SrCa2GeS4 (space group P31) | r2SCAN | Eb (hydrogenic donor) 27.0 meV | effective donor Bohr radius aD 21.2 Å | static permittivity εs in the screened Coulomb potential of a point charge 12.5